formula	symmetry	functional	result	experiment
1T-NiTe2	P-3m1	r2SCAN	mass density 7.43 g/cm3; ΔE vs. competing phases -20 meV per atom; cohesive energy 3.29 eV atom⁻¹; total DOS at the Fermi energy 0.51 per eV per atom	density = 7.575 g/cm³ (melonite, X-ray density)
BiZr8Te15	Pm	r2SCAN	mass density 6.13 g/cm3; ΔE vs. competing phases 28 meV per atom; cohesive energy 4.41 eV atom⁻¹; total DOS at the Fermi energy 0.17 per eV per atom	-
LiLaCo26Ni14Al4B12	R3m	r2SCAN	mass density 7.87 g/cm3; ΔE vs. competing phases 46 meV per atom; cohesive energy 5.10 eV atom⁻¹; total DOS at the Fermi energy 0.62 per eV per atom	-
Cs4MgAl6F24	R-3m	r2SCAN+rVV10	mass density 3.89 g/cm3; ΔE vs. competing phases 22 meV per atom; cohesive energy 5.14 eV atom⁻¹	-
RbPaSb2	R-3m	r2SCAN+rVV10	mass density 6.23 g/cm3; ΔE vs. competing phases 22 meV per atom; cohesive energy 3.91 eV atom⁻¹	-
LuIn3O6	P-3	r2SCAN	mass density 7.88 g/cm3; ΔE vs. competing phases 31 meV per atom; cohesive energy 5.18 eV atom⁻¹	-
Lu12Zr11PO41N	Cm	HSEsol	mass density 6.32 g/cm3; ΔE vs. competing phases 145 meV per atom	-
Ti7N8	Fm-3m	r2SCAN	mass density 5.01 g/cm3; ΔE vs. competing phases 27 meV per atom; cohesive energy 6.57 eV atom⁻¹; total DOS at the Fermi energy 0.33 per eV per atom	-
Cu4Mg3TeO8	R-3m	r2SCAN+rVV10	mass density 5.20 g/cm3; ΔE vs. competing phases 81 meV per atom; cohesive energy 4.57 eV atom⁻¹	-
LaTa2VO9	Pna21	r2SCAN	mass density 7.63 g/cm3; ΔE vs. competing phases 30 meV per atom; cohesive energy 7.01 eV atom⁻¹	-
ordered SrHf0.5Ti0.5O3	P21/c	r2SCAN	mass density 6.46 g/cm3; ΔE vs. competing phases 12 meV per atom; cohesive energy 6.71 eV atom⁻¹	-
Ag2CuPO4	P1	r2SCAN	mass density 6.10 g/cm3; ΔE vs. competing phases 67 meV per atom; cohesive energy 4.30 eV atom⁻¹	-
Ba2CuWO6	I4/mmm	r2SCAN	mass density 7.61 g/cm3; ΔE vs. competing phases 12 meV per atom; cohesive energy 5.80 eV atom⁻¹	-
ordered Zr0.5Ti0.5O2	I-4m2	r2SCAN+rVV10	mass density 4.40 g/cm3; ΔE vs. competing phases 78 meV per atom; cohesive energy 7.23 eV atom⁻¹	Zr0.5Ti0.5O2 (orthorhombic, Pbcn): density = 5.15 g/cm³ (theoretical density from unit cell)
ZnTaReON3	P-4m2	r2SCAN	mass density 10.23 g/cm3; ΔE vs. competing phases 37 meV per atom; cohesive energy 5.85 eV atom⁻¹	-
GaTiTe	P4/nmm	r2SCAN	mass density 6.92 g/cm3; ΔE vs. competing phases 116 meV per atom; cohesive energy 3.81 eV atom⁻¹; total DOS at the Fermi energy 0.50 per eV per atom	-
YAlSi	I41md	r2SCAN	mass density 3.93 g/cm3; ΔE vs. competing phases -11 meV per atom; cohesive energy 4.80 eV atom⁻¹; total DOS at the Fermi energy 0.07 per eV per atom	-
Li2Sc2Zr5N8	P3m1	PBEsol	mass density 5.91 g/cm3; ΔE vs. competing phases 29 meV per atom; total DOS at the Fermi energy 0.18 per eV per atom	-
Mg3AsN	P63/mmc	r2SCAN	mass density 3.54 g/cm3; ΔE vs. competing phases 45 meV per atom; cohesive energy 3.41 eV atom⁻¹	-
Sc2In2Zr2N3	P-3m1	r2SCAN	mass density 6.48 g/cm3; ΔE vs. competing phases 121 meV per atom; cohesive energy 5.72 eV atom⁻¹; total DOS at the Fermi energy 0.52 per eV per atom	-
NaPbLaIr6B7N7Te12	P3	r2SCAN+rVV10	mass density 7.54 g/cm3; ΔE vs. competing phases 122 meV per atom; cohesive energy 5.41 eV atom⁻¹	-
Mn3FeCo4Sb2	I4/mmm	r2SCAN	mass density 7.93 g/cm3; ΔE vs. competing phases 18 meV per atom; cohesive energy 4.02 eV atom⁻¹; total DOS at the Fermi energy 0.30 per eV per atom	-
CsCu2VTe4	Ama2	r2SCAN	mass density 5.29 g/cm3; ΔE vs. competing phases -17 meV per atom; cohesive energy 3.34 eV atom⁻¹	-
YbPtInGa	Cmc21	r2SCAN	mass density 11.29 g/cm3; ΔE vs. competing phases 25 meV per atom; cohesive energy 4.09 eV atom⁻¹; total DOS at the Fermi energy 0.84 per eV per atom	-
La2ScZrN4	P2/m	r2SCAN	mass density 6.66 g/cm3; ΔE vs. competing phases 86 meV per atom; cohesive energy 6.32 eV atom⁻¹; total DOS at the Fermi energy 0.17 per eV per atom	-
Sr2MnO3I	P4/nmm	r2SCAN+rVV10	mass density 5.30 g/cm3; ΔE vs. competing phases 31 meV per atom; cohesive energy 5.06 eV atom⁻¹; total DOS at the Fermi energy 0.16 per eV per atom	-
Ti3Si2B2	P-3m1	r2SCAN	mass density 4.24 g/cm3; cohesive energy 5.88 eV atom⁻¹; total DOS at the Fermi energy 0.332 per eV per atom	-
TmRhGe	Pnma	r2SCAN	mass density 10.59 g/cm3; ΔE vs. competing phases -33 meV per atom; total DOS at the Fermi energy 0.36 per eV per atom	-
Ir2Ga	Pnma	r2SCAN	mass density 17.85 g/cm3; ΔE vs. competing phases 80 meV per atom; cohesive energy 5.91 eV atom⁻¹; total DOS at the Fermi energy 0.67 per eV per atom	-
Mg2AlSbO6	R3	r2SCAN	mass density 4.77 g/cm3; ΔE vs. competing phases 0 meV per atom; cohesive energy 5.28 eV atom⁻¹	-
Ru3Ir2ZnSi4	P212121	r2SCAN	mass density 10.80 g/cm3; ΔE vs. competing phases 45 meV per atom; cohesive energy 5.88 eV atom⁻¹; total DOS at the Fermi energy 0.20 per eV per atom	-
NaHf7Si7Te7	C2/c	r2SCAN	mass density 7.15 g/cm3; ΔE vs. competing phases 17 meV per atom; cohesive energy 5.09 eV atom⁻¹; total DOS at the Fermi energy 0.24 per eV per atom	-